a-Si₃N₄ slab terminated by NH₂ (4.3 nm⁻²) and NH (4.3 nm⁻²), reaction N-H* + Ni(dmap)2 → N-Ni(dmap)* + Hdmap (Ni(dmap)2 = bis(1-dimethylamino-2-propoxo)nickel), in-plane cell area 2.33 nm², pressure of the gas 10 Pa
functional: transition-state theory on ωB97M-V//r2SCAN+rVV10
remark: r2SCAN+rVV10 missed its lab check on sticking probabilities; a lower, reacted state exists; a structure isn't fully relaxed; its edge-sharing tetrahedra may be unusually reactive; its electronic state is in doubt; one patch of a glass that a learned potential made; the slab has a lower form
Ea(from adsorbed state, 250 °C) in the Arrhenius rate law: 1.06 eV
log10(k/s⁻¹) from the adsorbed state at 250 °C: 3.4
log10 of the rate constant of the reverse reaction in s⁻¹ at 250 °C: 13.0
log10 of the reaction probability at 250 °C: -4.4

hydroxylated monoclinic HfO2(-111), with 2.3 terminal OH and 2.3 bridging OH per nm², reaction Ru(tmm)(CO)3 → RuC7H6O3* (in which the surface's O-H bond parts; Ru(tmm)(CO)3 = tricarbonyl(trimethylenemethane)ruthenium) at a full inhibitor layer of (dimethylamino)trimethylsilane (bound by SiMe3(NMe2) + H* → SiC3H9* + C2H7N; 3.1 per nm²), 1.31 nm² cell
functional: HSE06-D3(BJ)//r2SCAN+rVV10
remark: not checked against measurements; a higher saddle may lie on the way
apparent barrier (transition state vs. separated reactants): 3.05 eV
activation energy Ea referenced to the adsorbed state: 3.52 eV
shift of the transition-state energy by the inhibitor, inhibited less uninhibited surface, each at its best site: 3.22 eV

clean Mo(110), (cyclopentadienyl)indium adsorbed on a full inhibitor layer of butanethiol (bound by BuSH → C4H9S* + ½ H2; 5.9 per nm²), less one molecule per cell,, surface cell area 1.54 nm²
functional: r2SCAN+rVV10
minimum molecule–inhibitor H–H distance: 2.32 Å
height of the precursor In atom above the topmost heavy atom of the undisturbed layer: 4.5 Å
net Bader charge of the adsorbed molecule: 0.01 e

bare W(110), reaction [C3H2N2]H* + HfCl4 → [C3H2N2]HfCl3* + HCl at a full inhibitor layer of imidazole (bound by imidazole → C3H3N2* + ½ H2; 6.1 per nm²), 1.48 nm² cell
functional: r2SCAN+rVV10
H–Cl distance of the forming or breaking bond in the activated complex: 1.32 Å
Hf–N distance of the forming or breaking bond in the activated complex: 2.12 Å
N–H distance of the forming or breaking bond in the activated complex: 2.17 Å
Hf–Cl distance of the forming or breaking bond in the activated complex: 2.93 Å

bare cubic TaN(100), distorted, reaction [C2H6N]* + HfCl4 → Cl* + [C2H6N]HfCl3 at a full inhibitor layer of bis(dimethylamino)dimethylsilane (bound by SiMe2(NMe2)2 → SiC4H12N* + C2H6N*; 1.3 per nm²), 1.54 nm² cell
functional: r2SCAN+rVV10
remark: not checked against measurements; its electronic state is in doubt; the ideal slab's distortion is peculiar to this cell
E(separated products) − E(separated reactants): -0.36 eV

bare Ru(0001), reaction Ru(tmm)(CO)3 → C7H5O3Ru* + H* (by C-H scission; Ru(tmm)(CO)3 = tricarbonyl(trimethylenemethane)ruthenium) at a full inhibitor layer of 1-octanethiol (bound by OctSH → C8H17S* + ½ H2; 5.7 per nm²), 1.57 nm² cell
functional: optB88-vdW//r2SCAN+rVV10
remark: not checked against measurements; from a constrained structure, not a true saddle; the inhibitors move aside, over an unknown barrier
apparent barrier (transition state vs. separated reactants): 5.30 eV
activation energy Ea referenced to the adsorbed state: 5.72 eV
shift of the transition-state energy by the inhibitor, inhibited less uninhibited surface, each at its best site: 8.02 eV

amorphous MoO₃ surface bearing 4.1 OH groups per square nanometer, a model of the native oxide on Mo metal, reaction Ru(tmm)(CO)3 → Ru(tmm)(CO)2* + CO (Ru(tmm)(CO)3 = tricarbonyl(trimethylenemethane)ruthenium) at a full inhibitor layer of bis(dimethylamino)dimethylsilane (bound by SiMe2(NMe2)2 + H* → SiC4H12N* + C2H7N; 2.0 per nm²), less one molecule per cell,, surface cell area 1.46 nm²
functional: HSE06-D3(BJ)//r2SCAN+rVV10
remark: not checked against measurements; one patch of a glass that a learned potential made
reaction energy from the separated reactants to the adsorbed products: 0.66 eV
E(separated products) − E(separated reactants): 0.85 eV

a-Si₂N₂O surface with 1.7 NH₂ nm⁻², 3.4 OH nm⁻² and 3.4 NH nm⁻², reaction O-H* + Ru(EtCp)2 → O-Ru(EtCp)* + EtCpH (Ru(EtCp)2 = bis(ethylcyclopentadienyl)ruthenium) at a full inhibitor layer of (dimethylamino)trimethylsilane (bound by SiMe3(NMe2) + H* → SiC3H9* + C2H7N; 2.5 per nm²), less one molecule per cell,, in-plane cell area 1.18 nm², pressure of the gas 10 Pa
functional: transition-state theory on HSE06-D3(BJ)//r2SCAN+rVV10
remark: not checked against measurements; its edge-sharing tetrahedra may be unusually reactive; one patch of a glass that a learned potential made; the slab has a lower form; with estimated vibrations
log₁₀ of the net reaction rate per surface site (s⁻¹) at 150 °C, side reactions ignored: -27.4
log₁₀ of the net reaction rate per surface site (s⁻¹) at 250 °C, side reactions ignored: -22.4
log₁₀ of the net reaction rate per surface site (s⁻¹) at 350 °C, side reactions ignored: -19.1

clean Cu(111), tricarbonyl(1,3-cyclohexadiene)ruthenium adsorbed on a full inhibitor layer of pyridine (bound by pyridine → C5H4N* + ½ H2; 4.7 per nm²), surface cell area 1.48 nm²
functional: rev-vdW-DF2//r2SCAN+rVV10
remark: not checked against measurements
energy of molecular adsorption, with negative values meaning bound: -0.37 eV

OH-terminated wz-CoO(0001), 5.7 bridge-bonded OH per nm², a model for cobalt's native oxide, reaction Mo(NtBu)2(NMe2)2 → Mo(NtBu)2(NMe2)* + NMe2* (Mo(NtBu)2(NMe2)2 = bis(tert-butylimido)bis(dimethylamido)molybdenum), in-plane cell area 1.40 nm², pressure of the gas 10 Pa
functional: transition-state theory on optB88-vdW//r2SCAN+rVV10
remark: r2SCAN+rVV10 missed its lab check on sticking probabilities; a lower path may exist; this method nearly closes the oxide's gap; with estimated vibrations
log10(k/s⁻¹) from the adsorbed state at 250 °C: 5.8

α-cristobalite SiO2(101) with 4.9 Cl per nm², reaction Cl* + Hf(NEtMe)4 → NEtMe* + HfCl(NEtMe)3 (Hf(NEtMe)4 = tetrakis(ethylmethylamido)hafnium), 1.63 nm² cell
functional: ωB97M-V//r2SCAN+rVV10
remark: not checked against measurements; the gaseous product is hardly bound there
reaction energy from the separated reactants to the adsorbed products: -0.72 eV

bare Co(0001), reaction C6H9* + H2 → hexyne + H* at a full inhibitor layer of 3-hexyne (bound by hexyne → C6H9* + ½ H2; 3.4 per nm²), 1.47 nm² cell, gas at 10 Pa
functional: transition-state theory on rev-vdW-DF2//r2SCAN+rVV10
remark: r2SCAN+rVV10 missed its lab check on layers' densities and losses
Arrhenius activation energy for desorption of the gaseous product at 250 °C: 1.65 eV
log10 k_des (k_des in s⁻¹) for the gaseous product at 250 °C: 4.3

bare TiN(100), reaction [C4H9S]* + SiH3(NSi2H6) → NSi2H6* + [C4H9S]SiH3 at a full inhibitor layer of butanethiol (bound by BuSH → C4H9S* + ½ H2; 5.6 per nm²), less one molecule per cell,, 1.78 nm² cell, gas at 10 Pa
functional: transition-state theory on rev-vdW-DF2//r2SCAN+rVV10
remark: not checked against measurements; a higher saddle may lie on the way; an unconfirmed saddle; its electronic state is in doubt; other bonds change too; the reference layer relaxed to a lower form; with estimated vibrations
log₁₀ of the net reaction rate per surface site (s⁻¹) at 150 °C, side reactions ignored: -24.2
log₁₀ of the net reaction rate per surface site (s⁻¹) at 250 °C, side reactions ignored: -20.2
log₁₀ of the net reaction rate per surface site (s⁻¹) at 350 °C, side reactions ignored: -17.5

Cu2O(100) with 5.6 bridging OH per nm² (a model of copper's native oxide), carrying the product of O-H* + Mo(NtBu)2(NMe2)2 → O-Mo(NtBu)2(NMe2)* + HNMe2, reaction Mo(NtBu)2(NMe2)* + H2 → MoH(NtBu)(NHtBu)(NMe2)*, in-plane cell area 1.43 nm², pressure of the gas 10 Pa
functional: transition-state theory on HSE06-D3(BJ)//r2SCAN+rVV10
remark: not checked against measurements; a higher saddle may lie on the way; the product can fall back, so it assumes a further step that takes 1 s; with estimated vibrations
log₁₀ of the net reaction rate per surface site (s⁻¹) at 150 °C, side reactions ignored: -16.0
log₁₀ of the net reaction rate per surface site (s⁻¹) at 250 °C, side reactions ignored: -15.2
log₁₀ of the net reaction rate per surface site (s⁻¹) at 350 °C, side reactions ignored: -14.6
log₁₀ of the net reaction rate per surface site (s⁻¹) at 450 °C, side reactions ignored: -14.2

clean Pt(111), MoCl5 adsorbed on a full inhibitor layer of butanal (bound by butanal → C4H7O* + ½ H2; 5.4 per nm²), less one molecule per cell,, surface cell area 1.67 nm²
functional: transition-state theory on rev-vdW-DF2//r2SCAN+rVV10
remark: not checked against measurements; it binds more strongly between the inhibitors; rates may be too high at low temperature; the adsorbed precursor is ionized, so this holds only at about one per cell; the reference layer relaxed to a lower form; with estimated vibrations
Arrhenius Ea for molecular desorption at 400 °C: 0.63 eV
250 °C rate constant for desorption as the intact molecule, as log10(k/s⁻¹): 10.7
400 °C rate constant for desorption as the intact molecule, as log10(k/s⁻¹): 12.1
550 °C rate constant for desorption as the intact molecule, as log10(k/s⁻¹): 13.0

hydroxylated ZrO₂(-111) in the monoclinic phase, with 4.5 bridging OH/nm², reaction [C5H7O2]* + Zr(NMe2)4 → NMe2* + [C5H7O2]Zr(NMe2)3* (Zr(NMe2)4 = tetrakis(dimethylamido)zirconium) at a full inhibitor layer of acetylacetone (enol) (bound by Hacac + OH* → C5H7O2* + H2O; 3.0 per nm²), surface cell area 1.33 nm²
functional: optB88-vdW//r2SCAN+rVV10
remark: not checked against measurements; a higher saddle may lie on the way; an unconfirmed saddle
apparent barrier (transition state vs. separated reactants): 1.71 eV
activation energy Ea referenced to the adsorbed state: 2.56 eV